Computed values

* Ti13Ga3B20 [Pmmm], substrate: TiN(001): r2SCAN in-plane strain for the best simple epitaxial match to (001)-oriented TiN 8.2 %, minimal coincident interface area (MCIA) with TiN(001) at 2% tolerance 90 Å²